Calculations on a Zn<sub>Si</sub> center (site 4 of 4) in ordered Hf<sub>0.5</sub>Ti<sub>0.5</sub>IrSi<sub>2</sub> (Pm) (+2% biaxial strain in the (001) plane (indexed on the ordered cell), 6.25% Zn doping) with PBEsol yield a density of states within about 0.4 eV of the Fermi energy of 0.521 states/eV per atom.

With r2SCAN, we obtain for molybdenum (Mo) a density of states within about 0.4 eV of the Fermi energy of 0.570 states/eV per atom.

Calculations on an In<sub>Rh</sub> center in rutile-type rhodium(IV) oxide (1 out of 8) with PBE yield a density of states within about 0.4 eV of the Fermi energy of 0.592 states/eV per atom.

Calculations on a Ge<sub>Si</sub><sup>×</sup> center (next to 2 C) in Ge<sub>3</sub>Si<sub>2</sub>C (Cm) (36-site supercell) with PBEsol yield a density of states within about 0.4 eV of the Fermi energy of 0.100 states/eV per atom.